Calculated properties

Li2LaIO6 (R-3, rhombohedral) by r²SCAN -> cell volume per atom 12.6 Å³/atom
CsKTe5 (Cm, monoclinic) by HSE06 -> calculated E_gap 0.88 eV
K2SrZn2O4 (C2/m, monoclinic) by r²SCAN -> electron DOS effective mass 0.44 m_e, effective density of states at the conduction band edge at 300 K 7.3e+18 cm⁻³, energy of the next conduction band above the lowest one 2.78 eV, effective hole mass 6.3 m_e, m*_DOS,h 12 m_e, valence band effective density of states N_v at 300 K 1.1e+21 cm⁻³
EuPb (P4/mmm, tetragonal) by r²SCAN -> absolute local spin moment on Eu including SOC 6.94 μB
C7H10N2 (P21/c) by r2SCAN+rVV10 -> ΔE(VB1–VB2) 0.00 eV
Ag2InSnTe4 (I-42m, tetragonal) by r2SCAN+rVV10 -> ρ × λ (worst axis) 118 ×10⁻¹⁶ Ω m²
BiPdO3 (P21/m, monoclinic) by r²SCAN -> effective mass of electrons 2.50 m_e
MgIn2Bi2 (Cm) by r2SCAN+rVV10 -> barycentre of the filled part of the Bi 6p band referenced to the Fermi energy -2.64 eV
La2TiPd4Sb3 (P-4m2, tetragonal), 121Sb Mössbauer parameters by r²SCAN -> average isomer shift relative to InSb 2.09 mm/s
C6H6ClN5 (P21, monoclinic) by r2SCAN+rVV10 -> energy above the convex hull 275 meV per atom, crystal binding energy relative to isolated atoms 4.78 eV atom⁻¹, D_calc 1.60 g cm⁻³
La3Pt2Al9 (Immm, orthorhombic) by r²SCAN -> ε″ (interband, 0.5 eV) 44, ε″ (interband, 0.75 eV) 30, ε″ (interband, 1 eV) 28, ε″ (interband, 1.25 eV) 29, ε″ (interband, 1.5 eV) 30, ε″ (interband, 2 eV) 26
Zr2Co (C2/m, monoclinic) by r²SCAN -> Zr 4d partial density of states at the Fermi level per eV per Zr atom 0.77, Co 3d partial density of states at the Fermi level per eV per Co atom 0.51
SnAs2O7 (P21/c) by r²SCAN -> K_0 37 GPa
Sc6PdSn2 (P-62m, hexagonal) by r²SCAN -> real part of the dielectric constant at a wavelength of 633 nm 2.5, imaginary part of the dielectric function at 633 nm 10
NH4RbSO4 (Pnma, orthorhombic) by r2SCAN shifted to the HSE06 gap -> direct absorption onset at α = 1 μm⁻¹ 8.53 eV, calculated absorption edge offset above E_g 1.48 eV, direct absorption onset at α = 10 μm⁻¹ 9.11 eV, direct-transition absorption coefficient α(589 nm) 0.00 per μm, maximum theoretical PV efficiency for a 0.5-micrometer-thick absorber (direct absorption only) 0.0 %
MoPt14Zn (P4/mmm, tetragonal) by r²SCAN -> intraband plasma frequency 3.98 eV, Fermi velocity v_F (rms) 2.98 ×10⁵ m/s, bulk resistivity × electron mean free path 10.5 ×10⁻¹⁶ Ω m², minimum plasma frequency 3.22 eV, maximum plasma energy ħω_p 4.31 eV, product of resistivity and electron mean free path along the most favourable axis 9.31 ×10⁻¹⁶ Ω m²
Ba2TmO3Cl (P4/nmm, tetragonal) by r²SCAN (remark: 4f levels left out) -> energy above the convex hull 0.0 meV per atom, D_calc 6.26 g cm⁻³
NaLi3SiO4 (I41/a) by r²SCAN -> electron effective mass in the ab plane 0.56 m_e, effective electron mass in the c direction 0.60 m_e
Ac3MnRe2N8 (P-3m1) by r²SCAN -> Re quadrupolar coupling magnitude 945 MHz, highest-frequency Re NQR line 283 MHz
TlMnPdCl6 (P1, triclinic) by r2SCAN+U+rVV10 -> formation energy -0.98 eV atom⁻¹
Ho2OsB6 (Pbam, orthorhombic) by r²SCAN -> intraband plasma frequency 1.64 eV, Fermi velocity v_F (rms) 3.95 ×10⁵ m/s, bulk resistivity × electron mean free path 77.3 ×10⁻¹⁶ Ω m², minimum plasma frequency 1.16 eV, maximum plasma energy ħω_p 1.87 eV, product of resistivity and electron mean free path along the most favourable axis 63.5 ×10⁻¹⁶ Ω m²
LaBiSb2 (P4/mmm, tetragonal) by r2SCAN+rVV10 -> modulus of rigidity (G) 14.0 GPa, elastic modulus 39.1 GPa, ν 0.39, D_calc 8.45 g cm⁻³, bulk modulus B 59.7 GPa, universal anisotropic index 4.2
Fe5Co3 (C2) by r²SCAN -> intraband plasma frequency 6.41 eV, Fermi velocity v_F (rms) 7.19 ×10⁵ m/s, bulk resistivity × electron mean free path 10.3 ×10⁻¹⁶ Ω m², minimum plasma frequency 6.20 eV, maximum plasma energy ħω_p 6.65 eV, product of resistivity and electron mean free path along the most favourable axis 9.43 ×10⁻¹⁶ Ω m²
ScNiRhIn (F-43m) by r²SCAN -> formation energy -0.64 eV atom⁻¹
Sr3LaMn2Ti2O12 (R-3m, rhombohedral) by r2SCAN+U -> Mn quadrupolar coupling magnitude 24.6 MHz, highest-frequency Mn NQR line 7.33 MHz, zz component of the Ti electric-field-gradient tensor in its principal axis system -1.67 ×10²¹ V/m², Ti-site field-gradient asymmetry parameter 0.31, Ti quadrupolar coupling magnitude 9.95 MHz, highest-frequency Ti NQR line 2.11 MHz
Ti3Pd4As4 (Pm) by r²SCAN -> formation energy -0.74 eV atom⁻¹
CaZn3F8 (Cm, monoclinic) by HSE06 -> calculated lowest direct bandgap 7.20 eV, calculated band-gap energy (incl. SOC) 6.40 eV
Rb2NpO2Cl4 (C2/m, monoclinic) by r2SCAN+rVV10 -> conduction-band effective mass along b 2.4 m_e
HgSn2Bi2 (I4/mmm) by r2SCAN+rVV10 (remark: elastically unstable) -> D_calc 8.14 g cm⁻³
Fr2CoF5 (Pmmm, orthorhombic) by r2SCAN+U -> average partial charge on francium by Bader partitioning 0.95 e, average partial charge on cobalt by Bader partitioning 1.97 e, average partial charge on fluorine by Bader partitioning -0.77 e
Heusler Co2VSi by r²SCAN -> modulus of rigidity (G) 110 GPa, elastic modulus 287 GPa, ν 0.30, D_calc 7.33 g cm⁻³, bulk modulus B 242 GPa, universal anisotropic index 1.0
BaAg2AlS4 (I222, orthorhombic) by r²SCAN -> elastic modulus c11 113 GPa, elastic modulus c12 55.6 GPa, elastic modulus c13 34.8 GPa, elastic modulus c22 84.2 GPa, elastic modulus c23 28.5 GPa, elastic modulus c33 67.3 GPa